MACE-MPA-0 (machine-learned potential) gives ordered Na0.5Li0.5LaSn2O6 (No. 6) a formation enthalpy of -2.3 eV/atom.
PBE+U gives ordered Na0.5Li0.5MnO2 (No. 74) a formation enthalpy of -1.9 eV/atom.
optB88-vdW predicts that Hf3W2Si3 (P63/mcm) (remark: doubtful: it includes the strain energy of another functional's geometry) has a formation enthalpy of -0.5 eV/atom.
SevenNet-l3i5 (machine-learned potential) gives WMnB8 (No. 10) a formation enthalpy of -0.2 eV/atom.
PBE gives BaO (No. 129) a formation enthalpy of -2.4 eV/atom. In experiments on BaO (NaCl type, Fm-3m), the formation enthalpy is -553.5 kJ/mol (298 K).
PBEsol predicts that SrPbTiSnO6 (P4mm) has a formation enthalpy of -2.4 eV/atom.
PBEsol gives ordered Hf0.25Zr0.5Ti0.25O2 (No. 21) a formation enthalpy of -3.4 eV/atom.
PBE predicts that Mg8Mn2Zn3C4 (Cmmm) has a formation enthalpy of 0.4 eV/atom.
PET-MAD-S 1.6 (machine-learned potential) gives TiPtSe4 (No. 10) (remark: doubtful: it includes the strain energy of another functional's geometry) a formation enthalpy of -0.8 eV/atom.
PET-OMat-S (machine-learned potential) predicts that FeCo2Ni (No. 166) has a formation enthalpy of 0.0 eV/atom.
r²SCAN gives B4NPAs2 (R3m) (remark: doubtful: it includes the strain energy of another functional's geometry) a formation enthalpy of 0.0 eV/atom.
PBEsol predicts that RuZrTiN3 (No. 156) has a formation enthalpy of -1.1 eV/atom.
PBE predicts that Pt3Ni3Si2 (Pmmm) has a formation enthalpy of -0.4 eV/atom.
PBEsol predicts that Cr2In (No. 139) has a formation enthalpy of 0.3 eV/atom.
PET-OMat-S (machine-learned potential) gives La4TiCAs4 (No. 187) a formation enthalpy of -0.7 eV/atom.
vdW-DF-cx predicts that In4AlAsSb4 (R3m) has a formation enthalpy of -0.1 eV/atom.